Calculated properties

(10-14)-oriented CoCl2 surface, reaction Co* + 2 Cl* + 2 THF(g) → Co vacancy + CoCl2(THF)2(g) at a top Co atom (originally bonded to 5 Cl), 1.49 nm² cell by RPBE//r²SCAN+rVV10 (remark: not checked against measurements) -> overall reaction energy per atom removed 0.02 eV
HfF4(100) slab with one more HfF4 unit, reaction Hf* + 4 F* + 2 PMe3(g) → HfF4(PMe3)2(g) at the added Hf atom (originally bonded to 6 F), 1.52 nm² cell by ωB97M-V//r²SCAN+rVV10 (remark: not checked against measurements) -> overall reaction energy per atom removed 0.47 eV
amorphous HfF4, reaction Hf* + 4 F* + 3 H2(g) → Hf vacancy + HfH3F(g) + 3 HF(g) at a top Hf atom (originally bonded to 6 F), 1.39 nm² cell by r²SCAN+rVV10 (remark: this method missed its lab check on which materials etch; one site of one small amorphous model) -> overall reaction energy per atom removed 9.99 eV
NiO (bulk) (space group Fm-3m), etch reaction NiO(s) + 2 CH3COOH(g) → Ni(CH3COO)2(g) + H2O(g) by RPBE//r²SCAN+rVV10 (remark: only r2SCAN+rVV10 has a lab check's verdict; a structure isn't fully relaxed; another spin state is close in energy) -> overall reaction energy per atom removed -0.01 eV